Computed values

Q: What does r²SCAN give for an In atom (bonded to 6 O at 2.06 to 2.56 Å) in InGaZnO$_{4}$ (amorphous, low density, 4.75 g/cm³) (non-defective cell, melt-quench realization 1) (remark: such values missed their lab check, which had only other elements; a learned potential made the glass)?
A: The C_Q (e²qQ/h) of ¹¹⁵In is 360 MHz and the asymmetry η$_{Q}$ of the quadrupole coupling tensor is 0.44.